DFT results

crystal; case; functional; remark; result
pristine Ag(111); ordered monolayer of the thiol C18H38S (R-SH → RS* + ½ H2, R = octadecyl), molecules packed at 3.97 per nm², 2 to a cell; rev-vdW-DF2; without the metal adatoms that real thiolates bind; "n(gauche) for the tail bonds 0 per cell; average number of bonds formed with the substrate 2.5 per molecule; avg. bond length, adsorbate S to substrate Ag 2.58 Å"
clean (001) surface of monoclinic HfO2; ordered monolayer of the amine C12H27N (R-NH2 → RNH2*, R = dodecyl), molecules packed at 3.79 per nm², 1 to a cell; rev-vdW-DF2; -; "n(gauche) for the tail bonds 0 per cell; average number of bonds formed with the substrate 1 per molecule; bond length between the molecule's anchoring N atom and the substrate Hf 2.35 Å"
bare Pt(111); ordered monolayer of the thiol C8H18S (R-SH → RS* + ½ H2, R = octyl), 4.28 molecules per nm², 2 per cell; rev-vdW-DF2; -; "n(gauche) for the tail bonds 0 per cell; average number of bonds formed with the substrate 2 per molecule; avg. bond length, adsorbate S to substrate Pt 2.31 Å"
pristine W(110); ordered monolayer of the thiol C6H5F9S (R-SH → RS* + ½ H2, R = 1H,1H,2H,2H-perfluorohexyl), molecules packed at 3.54 per nm², 1 to a cell; rev-vdW-DF2; -; "n(gauche) for the tail bonds 0 per cell; average number of bonds formed with the substrate 4 per molecule; avg. bond length, adsorbate S to substrate W 2.63 Å"
pristine Au(111); ordered monolayer of the thiol C8H18S (R-SH → RS* + ½ H2, R = octyl), molecules packed at 4.58 per nm², 1 to a cell; rev-vdW-DF2; "without the metal adatoms that real thiolates bind; without the herringbone reconstruction"; "n(gauche) for the tail bonds 0 per cell; average number of bonds formed with the substrate 2 per molecule; avg. bond length, adsorbate S to substrate Au 2.49 Å"
α-cristobalite SiO2(101) with 4.9 single silanols per nm²; ordered monolayer of the silanetriol C11H26O4Si (O-H* + R-Si(OH)3 → O-Si(OH)2R* + H2O, R = 11-hydroxyundecyl), 4.9 molecules per nm², 2 per cell; rev-vdW-DF2; the silanes aren't cross-linked; "n(gauche) for the tail bonds 0 per cell; average number of bonds formed with the substrate 1 per molecule; avg. bond length, adsorbate Si to substrate O 1.67 Å"
pristine Cu(111); ordered monolayer of the carboxylic acid C12H22O2 (R-COOH → RCOO* + ½ H2, R = undec-10-enyl), molecules packed at 5.21 per nm², 2 to a cell; rev-vdW-DF2; -; "n(gauche) for the tail bonds 0 per cell; average number of bonds formed with the substrate 2 per molecule; avg. bond length, adsorbate O to substrate Cu 2.01 Å"
bare Ir(111); ordered monolayer of the thiol C18H38S (R-SH → RS* + ½ H2, R = octadecyl), 4.49 molecules per nm², 2 per cell; rev-vdW-DF2; -; "n(gauche) for the tail bonds 0 per cell; average number of bonds formed with the substrate 3 per molecule; avg. bond length, adsorbate S to substrate Ir 2.55 Å"